## BaCuO2(O2) (P-1)
r²SCAN+U results
volume: 15.0 Å³ per atom

## InGaAl3BiSb4 (R3m), (11-20) surface
r²SCAN+rVV10 results
surface energy: 0.64 J/m²

## MgZn2O3 (P3m1)
DFT (r2SCAN) results
volume: 11.8 Å³ per atom

## C4TaW3 (P-6m2, no. 187)
DFT (r2SCAN) results
energy of formation: -0.19 eV per atom

## Ag2O3Pd (R32, no. 155), temperature: 900, bands: hse06
Boltzmann transport at a constant relaxation time (r²SCAN's bands fitted to HSE06's, with spin-orbit coupling) results
Seebeck coefficient without doping at 900 K: -358 μV/K

## AlO6Pb2Ta (Fm-3m, no. 225)
at 0 K, the Pockels tensor results
largest clamped Pockels coefficient r: 0.00 pm/V
largest clamped n³r over the permittivity along the field: 0.00 pm/V
clamped n³r in the best direction: 0.0 pm/V

## MgVS2 (P4/mmm)
hybrid DFT (HSE06) results
theoretical band gap: 2.67 eV

## La3Lu5Pd4 (P4/mmm, no. 123)
DFT (r2SCAN) results
bulk modulus: 55 GPa

## As8Cd3Si6 (P4332, no. 212)
r²SCAN+rVV10 results
density: 4.58 g/cm³
energy above competing phases: 12 meV/atom
cohesive energy: 3.52 eV/atom

## F6MgNaY (P3, no. 143)
DFT (r2SCAN) results
theoretical least direct gap: 8.34 eV

## InI3 (P21/c)
hybrid DFT (HSE06) results
theoretical least direct gap: 3.22 eV

## F6NOP (R3, no. 146)
BSE on r²SCAN results
linear dichroism of the O K edge: 15.82 Mb
depth of the O K edge's first peak under the conduction band by the Bethe-Salpeter equation: 8.6 eV

## BiO16Sb7Zn4 (P1, no. 1)
hybrid DFT (HSE06) results
theoretical band gap: 3.11 eV

## BrClCsInO3Te (P-1, no. 2)
hybrid DFT (HSE06) results
net moment: 0.00 μB per atom

## GeSi7 (P-43m, no. 215)
hybrid DFT (HSE06) results
theoretical band gap: 0.96 eV

## HfLuPt2Sn2 (I-42d, no. 122)
r²SCAN, with independent particles results
film's extinction coefficient k at 193 nm: 2.37
film's refractive index n at 193 nm: 1.94
thickness for an optical density of 3 at 193 nm: 44 nm